Simulation summary

[PET-OMat-S (machine-learned potential)] trigonal AlB7N8 [P3m1], (0001) plane strained biaxially by +1%, remaining dimensions unchanged: energy relative to the unstrained cell = 3.535 meV/atom, mean in-plane stress, positive in tension = 8.462 GPa
[PBE0] tetragonal Zn4SSeTe2 [I-42m]: calculated band gap = 2.53 eV
[GFN1-xTB (tight binding)] tetragonal GaInAsP [P-4m2], uniaxial strain ε = -0.75% along [001]: lowest optical phonon at the zone centre (negative if imaginary) = 31.11 cm⁻¹
[HSE06] Zr8Fe3Ni [P422]: volume = 18.6 Å³ per atom
[PBEsol] tetragonal In5P2As3 [I-4m2]: elastic constant C44 = 37.38 GPa, Poisson's ratio (Hill average) = 0.295, Vickers hardness (empirical estimate) = 4.260 GPa, longitudinal speed of sound in a polycrystal = 4.288 km/s, transverse speed of sound in a polycrystal = 2.312 km/s, elastic Debye temperature = 255.9 K
[SCAN] rhombohedral Al4AgSi [R-3m] (remark: doubtful: it includes the strain energy of another functional's geometry): energy of formation = 0.00 eV per atom
[HLE17] orthorhombic CoB [Pnma], (001) plane strained biaxially by +1.6%, remaining dimensions unchanged: density of states within about 0.2 eV of the Fermi level = 0.233 states/eV per atom
[PBEsol] Nb4GaSiN2 [P-6m2]: volume = 13.7 Å³ per atom